Calculated properties

Formula, Case, Theory, Remark, Core-level O 1s binding-energy shift (relative to the same atom without the defect) [eV], Initial-state part of the O 1s shift (relative to the same atom without the defect) [eV], Final-state (screening) part of the O 1s shift (relative to the same atom without the defect) [eV]
"monoclinic HfO2(010) slab contacted on both sides by TiN(001), with a surplus of 3.7 O atoms nm⁻²", O atom (bonded to 1 Ti at 1.70 Å and 1 Mg at 1.96 Å with an angle of 127°; bonded to the added Mg; 2.0 Å into the monoclinic HfO2(010) from the electrode's outer plane) at Mg on Hf's site (3.2 Å into the monoclinic HfO2(010) from the electrode's outer plane) in a stack, PBEsol ΔSCF on r2SCAN geometries, atoms' shifts narrowly missed their lab check; one small model of the interface, -0.51, -0.47, -0.04